| Compound | Symmetry | System | Method | Remark | Result |
|---|---|---|---|---|---|
| gaseous Ba(OH) | - | name: hydroxobarium | binary-encounter-Bethe (BEB) theory on Hartree-Fock orbitals with an ωB97M-V threshold | not checked against measurements; too low, as an outer core shell is left out | maximum total electron-impact ionization cross section 8.62 Å²; electron energy at the peak of the ionisation cross section 30 eV |
| ZnEt2 adsorbed on a free monolayer of MoS2, with one top S in 16 missing | - | not dissociated, surface concentration 0.72E14 cm-2 | r2SCAN+rVV10 | - | shortest non-bonded adsorbate Zn to surface S distance 3.16 Å; largest Δd(Zn-C) on adsorption 0.012 Å |
| SiH2 dissociation into SiH and H on CoSi2(111) | - | - | non-spin-polarized r2SCAN+rVV10//rev-vdW-DF2 | the same calculation in rev-vdW-DF2 missed its lab check; these minima needn't be the lowest | Ea (forward, from the last local minimum before the TS) 0.911 eV; barrier of the reverse reaction from the nearest minimum on the product side of the transition state 0.181 eV |
| zinc(II) oxide | - | Ir incorporated on the Zn sublattice | r2SCAN with HSE06 band edges | spin-orbit coupling matters here, and is left out; less sure for a partly filled d or f shell; an unsure finite-size correction; the host's gap may be too narrow | (3+/2+) level relative to the valence band maximum 0.69 eV; (3+/2+) level's depth below the conduction band minimum 1.86 eV |
| CHOH on the Si-terminated (110) surface of Mo5Si3 | - | - | RPBE//rev-vdW-DF2 | the same calculation in rev-vdW-DF2 missed its lab check | formation energy relative to CH4(g), H2O(g) and H2(g) 2.22 eV |
| CHC adlayer on the Ru(10-11) surface | - | in-plane cell area 0.93 nm² | RPBE//rev-vdW-DF2 | - | E_form per adsorbate (mean, 7.6 nm⁻², reference states CH4(g), H2(g)) 2.74 eV; E_form per adsorbate (mean, 8.6 nm⁻², reference states CH4(g), H2(g)) 3.12 eV; E_form per adsorbate (mean, 9.7 nm⁻², reference states CH4(g), H2(g)) 3.37 eV |
| InGaZnO4 with an amorphous structure | - | O atom (bonded to 3 In and 1 Ga; to 2 In and 1 Ga without the defect; 3.66 Å from the defect) at interstitial H (charge -1; as a hydroxyl; nearest metals In at 2.4 Å, Zn at 2.5 Å, Ga at 2.6 Å, Zn at 2.9 Å and In at 3.0 Å) | r2SCAN | such values missed their lab check; a learned potential made the glass; the structure isn't a minimum in HSE06; it may ionize in a larger cell; metals trap two of the electrons, and in HSE06 such forms are almost never as stable as charge +1 | ¹⁷O quadrupolar coupling constant C_Q 2.17 MHz; quadrupolar asymmetry 0.24 |
| diamond cubic Si | Fd-3m | C on Si's site next to interstitial C, charge 0, spin 1, about D2d symmetry, nucleus: Si with 1 C at 1.90 Å and 3 Si at 2.35 to 2.43 Å, 1.9 Å from the atom with the most spin, mean of 4 alike | PBEsol on HSE06 geometries | - | N↑ − N↓ in the atom's Voronoi cell 0.058 electrons |
| hydroxylated monoclinic ZrO2(-111) surface with a bridging OH density of 4.5 nm⁻² | - | reaction O-H* + Zr(NMe2)4 → O-Zr(NMe2)3* + HNMe2 (first ligand exchange), A = 1.33 nm² per surface cell | ωB97M-V//r2SCAN+rVV10 | not checked against measurements | adsorption energy before reaction, E(adsorbed) − E(separated) -3.32 eV; net reaction energy including product desorption, from separated reactants to separated products -2.89 eV; best-site reaction energy including product desorption, from separated reactants to separated products (best of the sites found) -3.42 eV; energy change from separated reactants to products still adsorbed on the surface -3.67 eV; energy required to desorb the gaseous product 0.78 eV |
| a-Al2O3 with a surface OH coverage of 7.2 per nm² | - | full inhibitor layer of butanal (bound by butanal → C4H8O*), inhibitor coverage 4.5 nm⁻² (molecules), 1.11 nm² cell | r2SCAN+rVV10 | one patch of a glass that a learned potential made; some protons have moved; the slab has a lower form; this layer may not form | average C-O distance in the surface bonds 1.47 Å; average O-Al distance in the surface bonds 1.79 Å; average C-Al distance in the surface bonds 2.39 Å; mean net Bader charge of the largest adsorbed fragment per molecule -0.11 e; Δμ per cell vs. the uninhibited surface (positive for positive end outward) 0.32 e Å |
| Cu2O(100) with 5.6 bridging OH per nm² (a model of copper's native oxide) | - | reaction O-H* + SiMe3(NMe2) → O-SiMe3* + HNMe2 (SiMe3(NMe2) = (dimethylamino)trimethylsilane), 1.43 nm² cell | HSE06-D3(BJ)//r2SCAN+rVV10 | not checked against measurements | energy change of reaction from isolated reactants to adsorbed products -1.92 eV; net reaction energy with reactants and products at infinite separation -1.21 eV; energy of desorption of the volatile product 0.71 eV |
| isolated system of one neutral beryllium atom and one neutral aluminum atom | - | most stable electronic state found within the spin-unrestricted approach | scalar-relativistic r2SCAN | - | 2M_S at R = 0.25 Å 1; 2M_S at R = 0.3 Å 3; 2M_S at R = 0.35 Å 3; 2M_S at R = 0.4 Å 3; 2M_S at R = 0.45 Å 3; 2M_S at R = 0.5 Å 3 |
| aqueous cleavage of the Sn-O bond of Sn(OH)3-OSn(OH)2CH3 (a cluster model of a tin-oxo resist) by H2O2 (keeping its O-O bond) | - | 3 extra explicit H2O, [etchant] = 1 M, incoming ligand coordinates to the metal first | r2SCAN-D4/SMD//B3LYP-D4 | this method missed its lab check; rough, as its top isn't a saddle; the metal has fewer neighbors than in many solids, so may react far more easily than its film; the metal may hold too few waters; ωB97M-V's barriers on metals are below measured ones; forms with a further bridge, which can be much lower, were left out | maximum Gibbs energy rise from the reactants or any minimum to a later transition state at 25 °C 41.7 kJ mol⁻¹; decadic logarithm of the Eyring–Polanyi rate per bond in s⁻¹ at 25 °C with etchant at 1 mol dm⁻³ 5.5 |
| amorphous multicomponent oxide with In, Ga and Zn cations in a mole ratio of 2:3:1 | - | O vacancy (charge +1; the missing O was bonded to 1 In and 2 Ga; nearest metals Ga at 1.7 Å, In at 2.1 Å, Ga at 2.6 Å, Ga at 2.6 Å and Ga at 3.4 Å) | HSE06 on r2SCAN geometries | not checked against measurements; a learned potential made the glass; this form is never the stable one in HSE06 | square root of the second central moment of the full EPR spectrum due to In, Ga and H hyperfine interactions 109.4 mT; residual In, Ga and H hyperfine-induced ESR width without the dominant nucleus (SD of the full spectrum about its centre) 37.1 mT; spin PR (fraction of the ~170-atom supercell) 0.028 |
| vacancy–impurity complex O_B–V_N in 2D h-BN (free-standing monolayer) | - | - | rev-vdW-DF2 | the same atoms are lower as another defect; such values missed their lab check | (+/0) level relative to the valence band maximum -0.36 eV; (+1/0) charge transition level relative to the vacuum level -6.33 eV; (0/−) level relative to the valence band maximum 4.03 eV; (0/-1) charge transition level relative to the vacuum level -1.94 eV |
| interstitial Ba atom in fluorinated silicate glass (SiOF) containing 7% F | - | averaged over cells with only the lowest-energy site of each counted | r2SCAN+rVV10 on r2SCAN geometries | not checked against measurements; the glass is a bond-switching model | (2+/0) level relative to the valence band maximum 4.19 eV |